Task: estimate the DFT-r2SCAN result for Pd4RhTi5 [P4/mmm].
Answer: V/N 15 Å3/atom

Task: estimate the DFT-r2SCAN result for ordered ZnGeAs0.5Sb1.5 [C2].
Answer: V/N 27 Å3/atom